Task: estimate the r²SCAN result for F on the O site (4-fold site) in bilayer nickelate La326 (1 in 18).
Answer: a-axis lattice constant 3.956 Å, lattice constant c 19.38 Å, doped-site bond distance d_avg, averaged over the 4 nearest neighbours 2.477 Å and lattice volume change on a per-atom basis 0.357 %